Q: What does PBEsol+DMFT at 600 K with a fixed double counting give for In2CrS4 (I4_1/amd, no. 141) (double counting: fixed, kelvin: 600)?
A: The minimum of the magnetic-ion character at the VBM and at the CBM (DMFT, 0 if gapless or if the gap is set by a wide band) is 0.0 %.

Task: estimate the r2SCAN result for ScZr3S6 (C2/m, no. 12).
Answer: density 4.09 g/cm^3, energy above the convex hull of competing phases 9 meV atom⁻¹, atomization energy per atom 5.82 eV/atom and DOS at the Fermi level 0.48 per eV per atom

Q: What does r2SCAN+U+rVV10 give for AgCoNI3 (P-31m, no. 162)?
A: The magnetic moment is 0.0 μB/atom.

Task: estimate the HSE06 result for TlHgF3 (Pm-3m, no. 221).
Answer: magnetic moment 0.0 μB/atom

Task: estimate the r2SCAN+rVV10 result for K9I8 (P-3m1, no. 164).
Answer: magnetic moment 0.0 μB/atom

Q: What does r2SCAN give for EuCr2Os4Si2 (I4/mmm)?
A: The bulk modulus is 188 GPa.

Task: estimate the HSE06+D3 result for beta-titanium trichloride (P6_3/mcm, no. 193).
Answer: theoretical energy band gap 2.5 eV

Q: What does PBE give for ThRhBi (F-43m, no. 216)?
A: The V/N is 26 Å³/atom.

Q: What does DD-r2SCANH with spin-orbit coupling give for LuAlWO6 (P312, no. 149)?
A: The minimum direct energy gap less the fundamental gap with the dielectric-dependent hybrid DD-r²SCANH is 0.14 eV.

Task: estimate the r2SCAN+rVV10 result for TlLuO2 (R-3m, no. 166).
Answer: V/N 16 Å³/atom

Q: What does r2SCAN give for K5Ag3F12 (C2/m, no. 12)?
A: The heat of formation is -2.2 eV/atom.

Task: estimate the r2SCAN result for KScBr4 (Cmc2_1, no. 36).
Answer: magnetic moment 0.0 μB/atom

Task: estimate the r2SCAN+rVV10 result for Sn5As2Te8 (P-3m1).
Answer: V/N 30 Å³/atom

Task: estimate the r2SCAN+U result for Ba2CoSbO6 (P6_3mc, no. 186).
Answer: magnetic moment 0.0 μB/atom

Q: What does r2SCANh give for RbHg2F6 (P4/m, no. 83)?
A: The V/N is 20 Å³/atom.

Task: estimate the PBE result for CsW2ReSe3 (P2_1/m, no. 11).
Answer: V/N 27 Å³/atom